First-principles data

Compound, Symmetry, Case, Theory, Remark, Result
RbAgIn₂Br₈, P-1, -, r2SCAN, -, ΔHf -1.2 eV/atom
NiPt₃GeSi₃, Pm, -, optB88-vdW, doubtful: it includes the strain energy of another functional's geometry, ΔHf -0.5 eV/atom
L12 Au₃Cu(111) surface, -, 11.5 Å thin film, PBEsol, -, mean NN distance 2.760 Å; geometric slab thickness excluding atomic radii 9.218 Å; shortest interatomic distance 2.719 Å
Ag₂In₅(001) surface, C2/m, 21.3 Å thin film, r2SCAN, doubtful: it includes the strain energy of another functional's geometry, surface formation energy 0.4 J m-2
CdCl2-type CoCl₂, -, "atomically thin sheet, 2-layer slab", MS2, -, ionization potential (IP) 6.9 eV
ordered Zr₀.₅Ti₀.₅W₆, Cmmm, -, TPSS, -, DOS near EF (about ±0.4 eV) 0.586 states/eV per atom
ordered AlAs₀.₅Sb₀.₅(11-20) surface, R3m, 8.5 Å thin film, PBE, -, ionization potential (IP) 5.1 eV
SrCa2La, P4/mmm, -, r2SCAN, -, DOS near EF (about ±0.4 eV) 1.443 states/eV per atom; modulus of rigidity (Hill average) 10.65 GPa; Young's modulus (Voigt–Reuss–Hill average) 26.80 GPa; excess enthalpy over a mechanical mixture of Pm-3m SrCa and Pm-3m CaLa 32.95 meV per atom
CuAu-type In₀.₅Ga₀.₅As, -, "neutral arsenic vacancy defect, supercell of 32 atoms", revPBE, doubtful, total spin moment per cell 0.397 μ_B; highest spin moment of any atom 0.071 μ_B
α-TiCl₃, -, "atomically thin sheet, number of layers: 1", PBE+D3(BJ), -, DOS near EF (about ±0.2 eV) 0.686 states/eV per atom; spin polarization P close to the Fermi level 99.99 %; highest spin moment of any atom 0.835 μ_B
ordered HgSe₀.₅Te₀.₅(11-20) surface, R3m, 9.1 Å thin film, RPBE, doubtful: it includes the strain energy of another functional's geometry, surface formation energy 0.0 J m-2
ordered In₀.₄Ga₀.₆As(11-20) surface, R3m, 6.2 Å thin film, PBE, doubtful: it includes the strain energy of another functional's geometry, surface formation energy 0.5 J m-2